{"compound": "hydroxylated w-ZnO(0001) with a bridging OH coverage of 5.6 nm⁻²", "system": "surface O atom (bonded to H and Zn; accepting an H bond from O; 0.6 Å above the adsorbate-free surface's top heavy atom) beside the adsorbed product of the step O-H* + HfCl4 → O-HfCl3* + HCl, coverage = 0.92/nm2", "method": "r2SCAN ΔSCF on r2SCAN+rVV10 geometries", "remark": "its lab check passed, but had no case like this; the slab has an unscreened polarization field; the product may have lower forms", "final-state (screening) contribution to the O 1s binding energy shift from the substrate line [eV]": 1.34}
{"compound": "amorphous Al2O3 on amorphous SiO2", "system": "O atom (bonded to 1 Si at 1.61 Å and 1 Al at 1.72 Å with an angle of 122°; 4.0 Å from the defect's centre; 0.8 Å into the amorphous SiO2 from the interface) at interstitial H (charge -1; 0.3 Å into the amorphous SiO2 from the interface) in a stack", "method": "PBEsol ΔSCF on HSE06 geometries", "remark": "atoms' shifts narrowly missed their lab check; one small model of the interface; includes a wider rearrangement of the stack; atoms move off their sites", "O 1s ΔBE, final-state part (with defect minus without, same atom) [eV]": 0.00}
{"compound": "alpha-quartz silica", "space_group": "No. 154", "system": "S-vacancy pair (S_O–V_Si), charge +2, atom: O with 1 S at 1.57 Å and 1 Si at 1.71 Å, 1.5 Å from the defect", "method": "r2SCAN ΔSCF", "remark": "such values missed their lab check", "core-hole screening component of the oxygen 1s XPS chemical shift vs. the defect-free crystal [eV]": -0.47}
{"compound": "4H-SiC/SiO2 heterostructure formed on the polar faces", "system": "O atom (bonded to 1 H at 0.98 Å and 2 Si at 1.76 Å; 4.2 Å from the defect's centre; 4.3 Å into the amorphous SiO2 from the interface at the Si face (0001) of 4H-SiC) at an O vacancy (charge +2; 3.8 Å into the amorphous SiO2 from the interface at the C face (000-1) of 4H-SiC) in a stack", "method": "PBEsol ΔSCF on HSE06 geometries", "remark": "atoms' shifts narrowly missed their lab check; one small model of the interface; atoms move off their sites", "O 1s ΔBE, final-state part (with defect minus without, same atom) [eV]": -0.10}